1. single Ir atom adsorbed on the Cu(110) surface at a biaxial tensile strain of 1.5%: r²SCAN+rVV10 nearest-neighbor Cu distance at the saddle point of the minimum-barrier hop 2.36 Å, height h at the TS of the most favorable hop, above the top atom of the clean surface 1.04 Å, Bader charge at the transition state for the most favourable hop -0.57 e, absolute Hirshfeld spin moment of the adatom at the saddle point of the easiest hop 0.00 Bohr magnetons